{"formula": "IrZnIn₂", "sg": "No. 194", "xc": "DFT-PBEsol", "remark": "without LO-TO splitting", "highest optical phonon frequency at Γ [cm⁻¹]": 204}
{"formula": "Cd2Hg2SeS2Te", "sg": "Pm", "case": "-2% uniaxial strain along [010]", "xc": "DFT-PBEsol", "remark": "without LO-TO splitting", "highest optical phonon frequency at Γ [cm⁻¹]": 265}
{"formula": "Cd₂SiO₄ (cadmium orthosilicate)", "sg": "No. 139", "case": "fixed Sr₂SiO₄ cell", "xc": "MACE-MPA-0 (machine-learned potential)", "remark": "without LO-TO splitting", "highest optical phonon frequency at Γ [cm⁻¹]": 552}
{"formula": "Li₂CaSi", "sg": "No. 216", "xc": "PET-OMat-S (machine-learned potential)", "remark": "without LO-TO splitting", "highest optical phonon frequency at Γ [cm⁻¹]": 311}